Simulation summary

When the short-circuited W(110)/Pca2_1-Hf0.5Zr0.5O2(001)/W(110) heterostructure (8 cation planes thick, ordered alloy, at +2% biaxial strain, bcc W strained to fit the film, abrupt single-domain model, polarization counted from cubic fluorite, at the interface that the polarization points away from) is calculated with r2SCAN+rVV10 (remark: not checked against measurements), the interfacial O–W contact density (O in the film, W in the electrode) is 18.2 per nm², the d_min(O_film–W_electrode) is 2.06 Å, the ⟨d⟩ of O(film)–W(electrode) contacts is 2.18 Å, the interfacial Hf–W contact density (Hf in the film, W in the electrode) is 14.6 per nm², the d_min(Hf_film–W_electrode) is 2.92 Å and the ⟨d⟩ of Hf(film)–W(electrode) contacts is 3.52 Å.